Simulation summary

monoclinic hafnia, point defect Cu_Hf, charge -1, spin 1, about C1 symmetry, nucleus: O with 1 Cu at 1.92 Å and 2 Hf at 2.03 to 2.10 Å, 1.92 Å from the atom with the most spin, mean of 2 alike by DD-PBE0 on HSE06 geometries (remark: the ground state is unsure) => isotropic ¹⁷O hyperfine coupling a -33.4 MHz, axial ¹⁷O hyperfine coupling b (A∥ = a + 2b) -14.6 MHz, quadrupole coupling eQVzz/h of ¹⁷O -4.84 MHz, net spin on the atom (in its Voronoi cell) 0.176 electrons
α-aluminum oxide in R-3c, point defect Cu_i, charge +2, spin 1/2, about Ci symmetry, nucleus: O with 4 Al at 1.89 to 2.08 Å and 1 Cu at 2.06 Å, 2.06 Å from the atom with the most spin, mean of 2 alike by HSE06 hybrid DFT => isotropic ¹⁷O hyperfine coupling a 4.07 MHz, axial ¹⁷O hyperfine coupling b (A∥ = a + 2b) -0.61 MHz, quadrupole coupling eQVzz/h of ¹⁷O 2.04 MHz, field-gradient asymmetry η 0.62, net spin on the atom (in its Voronoi cell) -0.005 electrons, net p spin on the atom (in its PAW sphere) -0.003 electrons